Calculated properties

When C₁₄H₁₂N₂O₃S (No. 2) is calculated with r²SCAN+rVV10, the nearest neighbours (H–O) is 1.00 Å, the nearest neighbours (C–H) is 1.08 Å, the nearest neighbours (C–N) is 1.30 Å, the nearest neighbours (C–O) is 1.34 Å, the nearest neighbours (C–C) is 1.38 Å and the nearest neighbours (O–S) is 1.43 Å.
When Cu₂Ge(PO₄)₂(OH)₂·4H₂O (No. 14) is calculated with r²SCAN, the nearest neighbours (H–O) is 0.97 Å, the nearest neighbours (P–O) is 1.53 Å, the nearest neighbours (Ge–O) is 1.86 Å and the nearest neighbours (Cu–O) is 1.95 Å.
We ran r²SCAN on Ge1 P3 S4 Y8 (No. 166) and found that its nearest neighbours (Y–P) is 2.79 Å, its nearest neighbours (Y–Ge) is 2.80 Å and its nearest neighbours (Y–S) is 2.84 Å.
When Ir8 La3 Mg1 (No. 160) is calculated with r²SCAN, the nearest neighbours (Ir–Ir) is 2.65 Å, the nearest neighbours (La–Ir) is 3.07 Å and the nearest neighbours (Mg–Ir) is 3.07 Å.
We ran r²SCAN on AgZn3Al2 (Pmc21) and found that its nearest neighbours (Zn–Al) is 2.62 Å and its nearest neighbours (Ag–Zn) is 2.66 Å.
When Br6 Mn1 Zn2 (No. 72) is calculated with r²SCAN+U+rVV10, the nearest neighbours (Zn–Br) is 2.41 Å and the nearest neighbours (Mn–Br) is 2.53 Å.
We ran r²SCAN on Ba2 Ir1 O6 Yb1 (No. 225) and found that its nearest neighbours (Ir–O) is 1.96 Å, its nearest neighbours (Yb–O) is 2.19 Å and its nearest neighbours (Ba–O) is 2.94 Å.
We ran r²SCAN+rVV10 on NaTlCuI3 (P21/m) and found that its nearest neighbours (Cu–I) is 2.59 Å, its nearest neighbours (Na–I) is 3.11 Å and its nearest neighbours (Tl–I) is 3.41 Å.
When Au1 Pd2 Sc2 (No. 127) is calculated with r²SCAN, the nearest neighbours (Sc–Pd) is 2.65 Å and the nearest neighbours (Pd–Au) is 2.88 Å.
We ran r²SCAN on Ir6 La4 O19 (No. 197) and found that its nearest neighbours (Ir–O) is 1.95 Å and its nearest neighbours (La–O) is 2.48 Å.
When B1 Ba2 Ga1 Pd6 (No. 166) is calculated with r²SCAN, the nearest neighbours (Pd–B) is 2.14 Å, the nearest neighbours (Pd–Ga) is 2.61 Å and the nearest neighbours (Ba–Pd) is 3.17 Å.
When BaPtBi (P-6m2) is calculated with r²SCAN+rVV10, the nearest neighbours (Pt–Bi) is 2.72 Å and the nearest neighbours (Ba–Pt) is 3.63 Å.
We ran r²SCAN+rVV10 on C₁₇H₁₅ClO (No. 2) and found that its nearest neighbours (C–H) is 1.08 Å, its nearest neighbours (C–O) is 1.23 Å, its nearest neighbours (C–C) is 1.35 Å and its nearest neighbours (C–Cl) is 1.74 Å.
When Pd2 Yb5 (No. 15) is calculated with r²SCAN, the nearest neighbours (Yb–Pd) is 2.86 Å.
When In1 Pt1 Ti6 (No. 200) is calculated with r²SCAN, the nearest neighbours (Ti–Ti) is 2.45 Å, the nearest neighbours (Ti–Pt) is 2.84 Å and the nearest neighbours (Ti–In) is 2.89 Å.
When Am1 Eu1 O8 V2 (No. 119) is calculated with r²SCAN, the nearest neighbours (V–O) is 1.71 Å, the nearest neighbours (Am–O) is 2.37 Å and the nearest neighbours (Eu–O) is 2.38 Å.
We ran r²SCAN on Al1 B2 Co5 Ti2 (No. 127) and found that its nearest neighbours (Co–B) is 2.03 Å, its nearest neighbours (Co–Al) is 2.44 Å and its nearest neighbours (Ti–B) is 2.44 Å.
When Co3 In16 La4 (No. 123) is calculated with r²SCAN, the nearest neighbours (Co–In) is 2.57 Å, the nearest neighbours (In–In) is 2.84 Å and the nearest neighbours (La–In) is 3.31 Å.
When HfV2Fe9 (R-3m) is calculated with r²SCAN, the nearest neighbours (Fe–Fe) is 2.35 Å, the nearest neighbours (V–Fe) is 2.77 Å and the nearest neighbours (Hf–Fe) is 2.80 Å.
When CsCuCm₂S₄ (No. 63) is calculated with r²SCAN+rVV10, the nearest neighbours (Cu–S) is 2.33 Å, the nearest neighbours (Cm–S) is 2.74 Å and the nearest neighbours (Cs–S) is 3.35 Å.
We ran r²SCAN on Mn1 N4 Re1 Sr2 (No. 59) and found that its nearest neighbours (Re–N) is 1.84 Å, its nearest neighbours (Mn–N) is 2.00 Å and its nearest neighbours (Sr–N) is 2.54 Å.
When La8RhCu2 (C2/m) is calculated with r²SCAN, the nearest neighbours (La–Cu) is 2.84 Å and the nearest neighbours (La–Rh) is 3.04 Å.
When K3Li2CdF9 (P-3m1) is calculated with r²SCAN, the nearest neighbours (Li–F) is 1.92 Å, the nearest neighbours (Cd–F) is 2.08 Å and the nearest neighbours (K–F) is 2.75 Å.
We ran r²SCAN on O3 Sr1 Ta1 (No. 74) and found that its nearest neighbours (Ta–O) is 2.02 Å and its nearest neighbours (Sr–O) is 2.69 Å.